Calculations on InPt8Ba3 in R3m, #160 with DFT-r2SCAN yield a N(EF) of 0.28 per eV per atom.
With DFT-r2SCAN, we obtain for Co3Ni2 in P4/mmm an incompressibility of 219 GPa.
With r²SCAN+rVV10, we obtain for Ba3SbP in P2_1/c, #14 an incompressibility of 28 GPa.
With r²SCAN+rVV10 shifted to the HSE06 gap, we obtain for C20H36N4O10 in P-1, #2 a n (λ = 589 nm, E at 48° to a) of 1.50, a n (λ = 589 nm, E at 46° to c) of 1.65 and a real part of the refractive index at 589 nm with the electric field 39° off the b axis of 1.73.